Ti2FePt [P4/mmm]; rev-vdW-DF2; density of states within about 0.2 eV of the Fermi level 0.962 states/eV per atom; mean Fermi velocity 2.509 10⁵ m/s
bct Sn [I4/mmm], (101) surface, 12.8 Å film; DFT (PBEsol); density of states within about 0.2 eV of the Fermi level 0.616 states/eV per atom
LaScSe₂, slab cut parallel to the (112̄0) plane, about 12 Å thick (on the ordered crystal's own axes), with Lu for the outermost La; HSE06 hybrid DFT; density of states within about 0.2 eV of the Fermi level 0.404 states/eV per atom
LaAlGe₂ [Cmcm, no. 63]; r2SCAN meta-GGA; density of states within about 0.2 eV of the Fermi level 0.344 states/eV per atom
TiAu2 [I4/mmm]; SOGGA; density of states within about 0.2 eV of the Fermi level 0.622 states/eV per atom; mean Fermi velocity 2.151 10⁵ m/s; spin polarisation near the Fermi level 33.00 %; largest spin moment on one atom 0.251 μB
Nb₂In₅, slab cut parallel to the (100) plane, about 10 Å thick; HSE06 hybrid DFT; density of states within about 0.2 eV of the Fermi level 0.640 states/eV per atom
Ti2BN [Cmcm], (001) surface, 7.5 Å film; r2SCAN meta-GGA; density of states within about 0.2 eV of the Fermi level 0.578 states/eV per atom
Ag₄Cu [C2/c, no. 15]; vdW-DF; density of states within about 0.2 eV of the Fermi level 0.251 states/eV per atom
Pt₂Ni₅Ga₂ [C2/m, no. 12]; WC; density of states within about 0.2 eV of the Fermi level 1.163 states/eV per atom
Zr3PtCu2Al3 [P-62m], (10-10) surface, 11.4 Å film; DFT (PBEsol); density of states within about 0.2 eV of the Fermi level 0.800 states/eV per atom
Mn₃Co₃Si₂ [R3m, no. 160], (112̄0) surface plane, 7.9 Å film; r2SCAN meta-GGA; density of states within about 0.2 eV of the Fermi level 0.289 states/eV per atom; spin polarisation near the Fermi level 56.38 %; largest spin moment on one atom 3.909 μB
SrIr₂CuGa₄ [R3̄m, no. 166]; vdW-DF-cx; density of states within about 0.2 eV of the Fermi level 0.452 states/eV per atom
Cr₂AgS₄ [C2/m, no. 12], (001) surface plane, 5.3 Å film; HSE06 hybrid DFT; density of states within about 0.2 eV of the Fermi level 0.147 states/eV per atom; spin polarisation near the Fermi level -49.27 %
In₃AsS₂ [Immm, no. 71]; r2SCAN+SOC; density of states within about 0.2 eV of the Fermi level 0.251 states/eV per atom
Nb2Si [I4/mcm]; r2SCAN+SOC; density of states within about 0.2 eV of the Fermi level 0.628 states/eV per atom
PdCo2NiGe2 [P3m1]; PBEsol+SOC; density of states within about 0.2 eV of the Fermi level 0.719 states/eV per atom; largest spin moment on one atom 0.203 μB; largest orbital moment on one atom, in size 0.013 μB